DFT results

evGW0@r2SCAN gives Sn₃P₄ (space group P4̄3m, #215) a calculated VBM–CBM gap of 1.54 eV.